DFT results

Crystal; Symmetry; System; Theory; Remark; Result
free pair of neutral silicon and selenium atoms; -; lowest electronic state found, relative to the separate atoms; scalar-relativistic LDA; not checked against measurements; "interatomic potential at 0.2 Å 9007.2 eV; interatomic potential at 0.25 Å 5620.4 eV; interatomic potential at 0.3 Å 3648.5 eV; interatomic potential at 0.35 Å 2469.3 eV; interatomic potential at 0.4 Å 1742.8 eV; interatomic potential at 0.45 Å 1277.2 eV"
pre-reaction complex of the gas-phase ligand exchange WOCl4 + BH3 → WH(O)Cl3 + BH2Cl; -; singlet; ωB97X-D3(BJ); -; "ΔS with respect to the free reactants at 298 K and 1 bar -151.0 J/(mol K); W–B bond length (additional bond between the reactants) 2.44 Å; Mayer bond order for the additional inter-reactant W-B bond 0.29; O–B bond length (additional bond between the reactants) 1.52 Å; Mayer bond order for the additional inter-reactant O-B bond 0.66; Hirshfeld partial charge summed over the first reactant's atoms 0.12 e"
single Ag adatom on a pseudomorphic Ag overlayer one atomic layer thick on Ru(0001); -; -; GGA-PBEsol; "the same calculation in r2SCAN+rVV10 missed its lab check on metal adatoms; the added element's arrangement is assumed"; energy change on adsorbing an isolated atom on the surface (negative if bound) -2.358 eV
Al-decorated Σ3(110) twist GB in bcc-Mo; -; substituting for Mo, 1.19 solute atoms per nm²; LAK + Landauer transport; "the same calculation in r2SCAN missed its lab check on pure metals' clean boundaries; the solute hardly binds there; the solute's site lies off the boundary plane; may not be converged"; "change in specific resistance relative to the clean grain boundary 0.146 fΩ m²; area-specific resistance 0.938 fΩ m²; mean electron reflection probability 51.1 %; conductance per area from the Landauer formula 0.5442 ×10¹⁵ S/m²"
second transition state in the aqueous cleavage of the Ge-O bond of GeF3-OSiH3 (a cluster model of SiGe's oxide) by HF2⁻; -; "3 further explicit waters, etchant at 1 mol/L, associative path; at this point: Ge-F forms and H transfer"; ωB97M-V/SMD//B3LYP-D4; -; "Ge–O(leaving group) Wiberg bond index 0.72; net atomic charge of the germanium centre from intrinsic atomic orbitals 1.90 e; IAO partial charge of the leaving oxygen atom -0.99 e; Wiberg index for the partially formed Ge-F bond 0.04"
alpha-Al2O3; R-3c; C_O center, charge +1, spin 1/2, about C1 symmetry, nucleus: O with 1 C at 1.56 Å and 3 Al at 1.86 to 2.06 Å, 1.56 Å from the atom with the most spin; PBEsol on HSE06 geometries; this charge is never the stable one; "isotropic ¹⁷O HFCC -0.38 MHz; ¹⁷O dipolar hyperfine coupling T (A∥ = a_iso + 2T) -6.51 MHz; eQV_zz/h at the ¹⁷O nucleus -8.13 MHz; net unpaired spin inside the atomic Voronoi polyhedron 0.029 electrons"
α-cristobalite SiO2(101) with 2.4 OSiMe3 and 2.4 OH per nm²; -; "N atom (in a molecule with no bond to the surface; bonded to 2 C; accepting an H bond from O) of intact adsorbed pyridine, coverage 0.61 per nm²"; PBEsol ΔSCF on r²SCAN+rVV10 geometries; "not checked against measurements; one of several forms of this termination"; core-level N 1s binding-energy shift (relative to N bonded to 2 C in gaseous pyridine) -0.13 eV
the gas-phase dissociative ionization e⁻ + TeCl(NMe2) → TeCl⁺ + NMe2 + 2 e⁻; -; -; ωB97M-V//ωB97X-D3(BJ); not checked against measurements; thermochemical threshold Eth(0 K) 10.81 eV
Ir vacancy in the (210) surface of fcc Ir; -; in a larger cell of 180 sites, ideal cut; GGA-PBEsol; "not checked against measurements; this ideal face wouldn't be stable in equilibrium"; formation energy E_f, bulk reference -0.21 eV
CH3NC(ads) → CH2NC(ads) + H(ads) on Si-terminated RhSi(011) (MnP type, axes b < a < c); -; -; harmonic transition-state theory on RPBE//rev-vdW-DF2; -; "decadic logarithm of the forward rate coefficient in s⁻¹ at 200 °C 1.2; decadic logarithm of the forward rate coefficient in s⁻¹ at 300 °C 3.2; decadic logarithm of the forward rate coefficient in s⁻¹ at 400 °C 4.7; log₁₀(k_−1/s⁻¹), reverse step, per site with θ = 1 for each reacting adsorbate, T = 300 °C 4.0"
AlMe3 adsorbed on Ge(100)-(2×1), with one SH and one H on each dimer, and every SH on the same side of the row; -; coverage 0.78 per nm², intact; r²SCAN+rVV10; at best metastable, as a reacted form is lower in r2SCAN+rVV10; "surface preparation energy (distortion to the adsorption geometry) 0.15 eV; adsorbate distortion energy 0.21 eV; interaction energy between the deformed adsorbate and the deformed surface -1.15 eV; ΔEc,nl on adsorption (nonlocal dispersion term) -0.30 eV"
wurtzite ZnO with 8.33% Be on the cation sublattice; -; (0001) film at 0% biaxial strain, one quasi-random Zn44Be4O48 cell; r²SCAN+rVV10; not checked against measurements; "low-frequency dielectric constant for E ⊥ c, clamped cell 8.62; static dielectric constant parallel to c at constant strain, ε∥^S 9.44"
polar orthorhombic HfO2 (space group 29) with a cation-site Si fraction of 6.25%; -; stress-free, one quasi-random Hf30Si2O64 cell, single domain, axis 1 the long one and 3 along the polarization as counted from fluorite; HSE06 hybrid DFT; not checked against measurements; d33,f with in-plane substrate clamping, along c -6.91 pm/V
zinc-blende AlP; F-43m; Ge on P's site, charge -1; r²SCAN + T-matrix; "not checked against measurements; the defect's scattering is probably a little low; a weak resonance can come from the cell's size"; phonon-scattering resonance frequency f_res 3.0 THz
perovskite phase of BaTiO3; -; stress-free, space group R3m, pseudocubic axes a ≤ b ≤ c; GGA-PBEsol; not checked against measurements; "mean polar displacement Δ_Ti along a 0.101 Å; avg. Ti polar shift ∥ b 0.101 Å; average c-axis polar displacement of titanium atoms 0.103 Å"
hydrogen-covered GaP(001)-(2×2) surface; -; reaction InCl(g) → InCl* (adsorption of a growth species), one H on each dimer, 1.18 nm² cell; r²SCAN+rVV10; its k-points omit Γ, so the gap may be too wide; "highest occupied level of the slab (before adsorption, relative to vacuum) -5.05 eV; lowest unoccupied level of the slab (before adsorption, relative to vacuum) -3.16 eV; highest occupied level of the slab (with the molecule adsorbed, relative to vacuum) -4.99 eV; lowest unoccupied level of the slab (with the molecule adsorbed, relative to vacuum) -3.14 eV"